Calculated properties

According to SevenNet-0 (machine-learned potential), Cs2SnH5F (I4mm) has a bulk modulus of 13 GPa.

At the PET-OMat-S (machine-learned potential) level, SrPb5Se6 (C2/m) shows a bulk modulus of 47 GPa.